Computed values

Al2 Mg2 S2 Se3 (P-3m1), two-dimensional structure, 1L by r2SCAN+D3(BJ) -> ionization energy 5.05 eV
(010)-oriented Co2 La6 N1 surface (C2/m), 5.7 Å thick film by WC (remark: doubtful: it includes the strain energy of another functional's geometry) -> E_surf 0.97 J/m^2
TaNb2CN2 (P3m1), Se substituting for C (site 1 of 2), 1 in 8 by SOGGA (remark: doubtful: it includes the strain energy of another functional's geometry) -> substitutional energy 4.28 eV
(010)-oriented barium diazide surface (P21/m), 6.5 Å thick film by r2SCAN -> calculated direct band gap 4.252 eV
C1 Sb2 Ti6 (P-62m), B_C, 1 out of 6 by r2SCAN -> substitutional energy -0.71 eV
O8 P2 Sr1 Ti1 (C2/c), Cl_O (site 4 of 4), with 3.12% chlorine by EV93 -> cell spin magnetic moment 1.002 μ_B, largest atomic spin magnetic moment 0.459 μ_B
Al1 Fe1 Ge1 (I4mm), Sb_Ge, 1 out of 9 by PBEsol -> substitutional energy 1.38 eV
(010)-oriented Al1 Nb1 O7 Sc2 surface (Cm), 4.4 Å thick film by PBEsol -> ionization energy 5.61 eV
NpAu2Si2 (I4/mmm), neutral Si-on-Au antisite, 25-atom cell, from the pure elements by PET-OMat-S (machine-learned potential) -> formation energy E_f 1.06 eV
Al8 Sc1 V4 (I4/mmm), neutral Vac_V, 26-atom cell, chemical potentials of the pure elements by HSE06 (remark: doubtful: it includes the strain energy of another functional's geometry) -> formation energy E_f 2.45 eV
Ag3 In1 Se4 Ti1 (P-43m), neutral V_Ag, calculated in a cell of 36 atoms by LAK -> calculated largest energy gap near the Fermi level 1.599 eV, calculated ε(lowest unoccupied) − ε(highest occupied) 0.000 eV
KLiZnTe2 (C2/m), (100) surface, 12.0 Å film by PBEsol -> ionization energy 4.19 eV
Al6 As3 In1 P4 (R3m), S_P (site 3 of 4), 1 out of 12 by PBEsol+D3 -> calculated largest energy gap near the Fermi level 1.071 eV, calculated ε(lowest unoccupied) − ε(highest occupied) 0.000 eV
C1 Ge2 La2 Mn2 (C2/m) by r2SCAN-L -> D(E) averaged from about 0.4 eV below to about 0.4 eV above E_F 0.933 states/eV per atom
(110)-oriented Co5 Ir4 surface (I4/mmm), 11.0 Å thick film by r2SCAN+rVV10 -> E_vac − E_F 4.88 eV
Ag1 Ba1 Sb1 Se3 (P21/m) by DD-PBE0 -> calculated largest energy gap near the Fermi level 1.142 eV, calculated ε(lowest unoccupied) − ε(highest occupied) 1.142 eV
C2 Hf2 Ti1 (C2/m) by r2SCAN -> volume per atom 14.0 Å^3/atom
Al8 La1 Mg3 (P3m1) by SG4 -> formation enthalpy -0.14 eV/atom
isoferroplatinum (FePt3), Si_Fe, 1 out of 8 by WC (remark: not the ground state) -> D(E) averaged from about 0.4 eV below to about 0.4 eV above E_F 1.039 states/eV per atom, spin polarization around the Fermi energy -34.70 %, cell spin magnetic moment 29.59 μ_B, largest atomic spin magnetic moment 3.228 μ_B
(001)-oriented Al2 Au5 Zn2 surface (C2/m), 20.7 Å thick film by vdW-DF2 (remark: doubtful: it includes the strain energy of another functional's geometry) -> E_surf 0.26 J/m^2
silicon ditelluride (C2/c), neutral Li_i, 36-atom supercell, Te-rich conditions by OFR2 (remark: doubtful: it includes the strain energy of another functional's geometry) -> formation energy E_f -1.29 eV
Y3Zn2Ga (P-3m1) by PBEsol -> volume per atom 21.8 Å^3/atom
TiSi (C2/c) by r2SCAN -> volume per atom 14.8 Å^3/atom
Al1 Ba2 P1 Si1 (P-1), neutral P_Al, calculated in a cell of 30 atoms by PBEsol -> mean radial shift ⟨Δr⟩ of the defect's first neighbours (negative if inward) -0.102 angstrom, maximum host-atom displacement Δr_max 0.236 angstrom
(100)-oriented In4 Sb1 Se3 surface (I4/mmm), 14.7 Å thick film by LDA -> D(E) averaged from about 0.2 eV below to about 0.2 eV above E_F 0.369 states/eV per atom
fcc nickel by WC -> magnetization M 0.60 Bohr magnetons per atom; vs measured: saturation moment per atom 0.616 μB (near 0 K)
C15 ScIr2, neutral V_Ir, calculated in a cell of 24 atoms by r2SCAN -> D(E) averaged from about 0.4 eV below to about 0.4 eV above E_F 0.749 states/eV per atom
MnFe3Au8Zn4 (Pm-3m) by PBEsol -> magnetization M 0.78 Bohr magnetons per atom
Zn2ZrTiSn2O10 (Cm) by r2SCAN (remark: doubtful) -> harmonic mean of the directional hole effective masses 2.393 m_e
Ag2 Br2 S1 Sr2 Te1 (Imma) by PBEsol (remark: doubtful: the cell and its end members may not have kept one structure) -> mixing energy relative to SrAgTeBr and SrAgSBr in the P4/nmm structure 6.383 meV atom⁻¹
F16 La3 Na3 O2 Sr3 (P1), distant pair by HSE06 -> lattice parameter a 7.344 angstrom, unit-cell edge length b 7.332 angstrom, unit cell dimension c 7.385 angstrom, closest separation of the O atom pair 4.536 angstrom
Ir2 Ni3 (R-3m) by PBEsol -> D(E) averaged from about 0.2 eV below to about 0.2 eV above E_F 1.665 states/eV per atom, spin polarization around the Fermi energy -8.47 %, Voigt–Reuss–Hill shear modulus 139.8 GPa, isotropic Young's modulus in the Voigt–Reuss–Hill (VRH) scheme 359.5 GPa, C11 519.8 GPa, C12 206.8 GPa